We ran r2SCAN ΔSCF on HSE06 geometries on an added P atom (bonded to 2 Si at 2.23 to 2.24 Å and 1 Al at 2.64 Å; 0.5 Å into the Si from the interface) at a Si dangling bond (backed by two Si and one O) with P in place of the Si (charge -2; 0.5 Å into the Si from the interface) in a stack of Al2O3/Si(001) (remark: atoms' shifts narrowly missed their lab check; one small model of the interface; includes a wider rearrangement of the stack; the defect has rebonded away from its first site) and found that its core-level P 2p3/2 binding energy (from the valence band maximum of Si, calibrated to one measured line) is 126.94 eV. When a P atom (in C4H11O3P; bonded to 3 O and C) of reacted BuPO3H2 (bonded to the surface, from which Cl came loose) on chlorine-passivated Si(100)-2×1 surface with a single Cl on every dimer atom (coverage 0.42 per nm²) is calculated with PBEsol ΔSCF on r2SCAN+rVV10 geometries (remark: its lab check passed, but had no case like this; other products may be lower), the core-level P 2p3/2 binding energy (from the vacuum level of the adsorbate-free surface, calibrated to one measured line) is 139.79 eV. We ran r2SCAN ΔSCF on r2SCAN+rVV10 geometries on a surface P atom (bonded to 3 In, and to In of the adsorbate; 0.1 Å below the adsorbate-free surface's top heavy atom) beside reacted InMe3 (split into C2H6In (on In and P) and CH3 (on P)) on bare InP(110) (coverage 0.68 per nm²) (remark: its lab check passed, but had no case like this; other products may be lower) and found that its core-level P 2p3/2 binding energy (from the vacuum level of the adsorbate-free surface, calibrated to one measured line) is 133.42 eV, its core-level P 2p3/2 binding-energy shift (relative to the substrate's own line) is 0.10 eV, its initial-state part of the P 2p3/2 shift (relative to the substrate's own line) is 0.03 eV and its final-state (screening) part of the P 2p3/2 shift (relative to the substrate's own line) is 0.07 eV.